When Fe4Co3PtB4 (space group Amm2) is calculated with vdW-DF-cx, the calculated band gap is 0.00 eV. When Al2CuAgO4 (space group P-6m2) is calculated with DFT-PBEsol, the E_form is -2.11 eV per atom. When Fe4IrPdGe2 (space group P-4m2) is calculated with OFR2, the net magnetic moment μ is 1.21 μB/atom. When CuCd2GaS4 (space group I-42m) (-1.5% uniaxial strain along [001], other dimensions held) is calculated with DFT-r2SCAN, the directional harmonic mean hole mass ⟨1/m_h*⟩⁻¹ is 0.707 m_e, the ΔE vs. the undeformed cell is 1.598 meV atom⁻¹ and the uniaxial stress σ (positive in tension) is -1.480 GPa. When Bi2MoO6 (space group Aea2) is calculated with DFT-PBEsol (remark: doubtful), the electron effective mass m* is 1.48 m_e. When Ba2TaO4 (space group I4/mmm) (+1.6% uniaxial strain along [001]) is calculated with vdW-DF3-opt1, the density of states within about 0.2 eV of the Fermi energy is 0.311 states/eV per atom. When CaPbTe2 (space group P4/mmm) (on the lattice of CaSnTe2) is calculated with DFT-HSE06 (remark: doubtful), the calculated band gap is 1.32 eV. When Pd3Sb2 (space group Ibam) is calculated with MACE-MPA-0 (machine-learned potential), the E_form is -0.44 eV per atom. We ran DFT-r2SCAN on TaRuPd4 (space group F-43m) (on the lattice of TaRuNi4) and found that its mean nearest-neighbour distance is 2.462 Å and its average distance from the Pd site to its 6 nearest neighbors is 2.332 Å. When NiAgCu6 (space group P2/m) (at 7.5 GPa) is calculated with DFT-r2SCAN, the density of states within about 0.2 eV of the Fermi energy is 0.335 states/eV per atom. We ran DFT-PBEsol on Pb3CdSe2Te2 (space group R-3m) (+1.5% biaxial strain in the (11-20) plane, other dimensions held) and found that its electron effective mass m* is 0.15 m_e. When NbIrGa5 (space group P4/mmm) is calculated with DFT (LDA), the cell volume per atom is 15.9 Å3/atom. When Mo2As2P (space group Imm2) (Imm2 order with 30% unlike pairs) is calculated with MACE-MPA-0 (machine-learned potential), the cell volume per atom is 16.7 Å3/atom. We ran SevenNet-0 (machine-learned potential) on CSe2 (space group Cmce) (remark: doubtful: it includes the strain energy of another functional's geometry) and found that its energy per atom referenced to the P42/mnm structure is -6.54 meV atom⁻¹. We ran DFT-r2SCAN on Hf3VRh4 (space group I4/mmm) (on the lattice of Nb3VRh4) (remark: doubtful) and found that its highest spin moment of any atom is 1.977 μ_B. When PuPt3 (space group P4/mmm) is calculated with DFT-HSE06 (remark: not the ground state), the calculated band gap is 0.00 eV. Measurements on PuPt3 (AuCu3 type, Pm-3m) find a band gap of 0 eV (metallic, no gap).